DFT results

alpha-aluminium oxide [R-3c, #167], Zn substituting for Al (Zn_{Al}), charge -1, atom: Al with 6 O at 1.90 to 1.92 Å, 2.7 Å from the defect / HSE06 ΔSCF on r2SCAN geometries (remark: such values missed their lab check, which had only other elements) / Al 2p XPS chemical shift relative to the defect-free host: -0.64 eV